We ran r2SCAN on zircon-type lanthanum vanadate (element: Li) and found that its maximum strain on full Li insertion is 1.9 %, its mean potential for lithium intercalation is 1.26 V and its theoretical specific capacity for lithium insertion is 103 mAh/g.
When NiV3S6 (space group C2/m) (double counting: fixed, kelvin: 600) is calculated with PBEsol+DMFT at 600 K with a fixed double counting, paramagnetic, the DMFT-calculated electronic gap of the paramagnet is 0.0 eV, the mass renormalisation factor within DMFT is 2.0, the Sommerfeld coefficient γ per formula unit from DMFT is 60.9 mJ/(mol K²), the largest long-lived local moment along one axis in paramagnetic DMFT is 0.9 Bohr magnetons and the largest DMFT instantaneous local moment m_inst along the spin quantisation axis is 2.02 Bohr magnetons.
When Ta2W5Ni2 (space group I4/mmm) is calculated with r2SCAN, the magnetic moment is 0.00 μB per atom.
We ran r²SCAN+rVV10 on TaNbS4 (space group R3m) and found that its magnetic moment is 0.25 μB per atom.
We ran r²SCAN+rVV10 on TiNbS4 (space group C2/m) and found that its atomic volume is 19.3 A^3/atom.
We ran r2SCAN on CsAgBr3 (space group Cmc21) and found that its ΔHf is -1.08 eV per atom.
When Fe9Co16Si7 (space group Fm-3m) is calculated with r2SCAN, the maximum on-site magnetic moment is 3.21 Bohr magnetons, the magnetization is 1.70 T, the absolute spin polarisation at the Fermi level is 53 % and the energy by which FM order is favored over the best competing order is 45 meV per magnetic atom.
When CoMoCl5 (space group P-1) is calculated with r²SCAN+rVV10, the calculated minimum direct energy gap is 1.41 eV.
We ran r2SCAN on U5Si2B4 (space group Immm) and found that its ΔHf is -0.37 eV per atom.
When Li2Ca2Te3 (space group R-3m) is calculated with PBE, the atomic volume is 28.5 A^3/atom.
When Rb2Mn3Te4 (space group Ibam) is calculated with r2SCAN, the calculated band gap is 2.01 eV.
We ran r²SCAN+rVV10 on Te8IBr (space group P1) and found that its ΔHf is -0.04 eV per atom.
When NiMo2O6 (space group C2/m) is calculated with r²SCAN+U, the ΔHf is -1.71 eV per atom.
When Fr3CrO4F (space group I4/mcm) is calculated with r2SCAN, the ΔHf is -2.27 eV per atom.
When LiThMnGe2 (space group P42/mmc) is calculated with r2SCAN, the atomic volume is 18.9 A^3/atom.
When CuFe3O6 (space group Cm) is calculated with HSE06, the calculated minimum direct energy gap is 1.76 eV.